the gas-phase DI channel e⁻ + RhOBr$_2$ → 2e⁻ + RhBr$_2$⁺ + O was studied in PBE0-D3(BJ)//ωB97X-D3(BJ) (remark: not checked against measurements; a ground state's spin is unsure), where its thermochemical threshold energy at 0 K equals 13.01 eV.
Within r2SCAN-D4//ωB97X-D3(BJ), the gas-phase dissociative ionization e⁻ + HfCp2(OH) → HfCp2⁺ + OH + 2 e⁻ (remark: not checked against measurements) is found to have a thermochemical threshold energy at 0 K of 10.82 eV.
the gas-phase reaction e + PCl$_2$ → PCl + Cl⁺ + 2e was studied in CCSD(T)//ωB97X-D3(BJ) (remark: not checked against measurements), where its thermochemical threshold energy at 0 K equals 16.13 eV.
gas-phase formation of a rearranged SiH$_3$O⁺ ion via e⁻ + ZnCl(OSiH$_3$) → ZnCl + SiH$_3$O⁺ + 2e⁻ was studied in ωB97M-V//ωB97X-D3(BJ) (remark: not checked against measurements), where its thermochemical threshold energy at 0 K equals 10.48 eV.